Calculated properties

Crystal  Symmetry  System  Theory  Remark  Enthalpy of formation [eV/atom]
Sc₄AsS₃  I4/mmm  -  r²SCAN  -  -1.99
Zn₃BeS₄  I-42m  -  r²SCAN  -  -1.03
AgGa₀.₇₃₃Al₀.₂₆₇O₂  R-3m  random mixed crystal  r²SCAN  -  -1.62
C₅H₃CoN₈NaO₂  C2/c  -  r2SCAN+rVV10  -  -0.14
Ga₀.₆₃₃As₀.₃₆₇P  F-43m  random mixed crystal  r²SCAN  The cell didn't keep the structure that is given, since its atoms moved up to 0.9 Å from their sites and it was strained by 7%, so its values are those of a distorted form  -0.12
Pt0.952Ti0.048Se2  P-3m1  random alloy  r2SCAN+rVV10  -  -0.47
Sc5AsS4  Immm  -  r²SCAN  -  -2.01
GdBiO3  Cm  -  r²SCAN  -  -2.46
Co2Mn0.5V0.5Al  Fm-3m  random alloy  r²SCAN  -  -0.43
Ba₂PtCu  R3m  -  r2SCAN+rVV10  -  -0.45
Ag2CdP2S6  C2/c  -  r2SCAN+rVV10  -  -0.39
InSbTe₃  R3m  -  r2SCAN+rVV10  -  -0.26